DFT results

an O vacancy in a stack of monoclinic HfO2(010) between TiN(001) electrodes with 3.7 more O per nm², 4.7 Å from the electrode's outer plane at interface 1, in the monoclinic HfO2, at a site bonded to 3 Hf, 9.4×10¹³ per cm²
functional: DFT (r2SCAN)
remark: one site in one model; includes a wider rearrangement of the stack; not checked against measurements
defect formation energy at the electrode Fermi level, referenced to O₂ molecules: 4.61 eV
electrode scavenging energy for this O, substituting an interior N that is pushed to or towards the interface, negative if favorable: 5.53 eV
O scavenging energy with this site's O substituting at an already empty N site in the electrode (negative = energy gain): 0.26 eV
segregation energy of this site's O to the nearer interface (negative = segregation favored): 2.29 eV

oxygen vacancy in the O-enriched (+5.6 O/nm²) TiN(111)/o-Hf₀.₅Zr₀.₅O₂/TiN(111) heterostructure, 4.0 Å from the surface atomic plane of the electrode at interface 2, on an orthorhombic Hf₀.₅Zr₀.₅O₂ site coordinated to 2 Hf and 2 Zr, areal concentration 6.3×10¹³ cm⁻²
functional: DFT (r2SCAN)
remark: one site in one model; not checked against measurements
defect formation energy at the electrode Fermi level, referenced to O₂ molecules: 6.44 eV
O scavenging energy, site to electrode interstitial (negative if favorable): 7.57 eV
O scavenging energy with this site's O substituting at an already empty N site in the electrode (negative = energy gain): 1.50 eV
segregation energy of this site's O to the nearer interface (negative = segregation favored): 2.61 eV

V_O in an amorphous-ZrO₂ stack between TiN(001) electrodes, 2.0 Å from the outermost atomic plane of the electrode at interface 1, coordinated by 1 Ti and 3 Zr, 8.6×10¹³ cm⁻²
functional: DFT (PBEsol)
remark: one site in one model; not checked against measurements
defect formation energy at the electrode Fermi level, referenced to O₂ molecules: 5.29 eV
O scavenging energy, site to electrode interstitial (negative if favorable): 6.84 eV
O scavenging energy with this site's O substituting at an already empty N site in the electrode (negative = energy gain): 0.98 eV

interstitial O in a stack of amorphous HfO2 between Ti3AlC(001) electrodes, 1.2 Å from the electrode's outer plane at interface 1, 7.2×10¹³ per cm²
functional: DFT (r2SCAN)
remark: one site in one model; not checked against measurements
defect formation energy at the electrode Fermi level, referenced to O₂ molecules: -4.92 eV

interstitial H in a stack of monoclinic HfO2(001) between TaN(001) electrodes, 1.8 Å from the electrode's outer plane at interface 1, 7.5×10¹³ per cm²
functional: DFT (PBEsol)
remark: one site in one model; includes a wider rearrangement of the stack; not checked against measurements
defect formation energy at the electrode Fermi level, referenced to H₂ molecules: -0.80 eV